one Mn adatom on the Mo(110) surface biaxially compressed by 3% | r2SCAN+rVV10 | adatom–Mo bond length (shortest) at the lowest-barrier diffusion transition state: 2.58 Å | Δz from the clean surface's topmost atom, at the saddle point of the hop with the lowest activation energy: 2.17 Å | Bader charge in the transition state (TS) of the easiest hop: 0.31 e | abs(m_s) of the adatom from Hirshfeld partitioning, saddle point of the lowest-barrier hop: 4.46 Bohr magnetons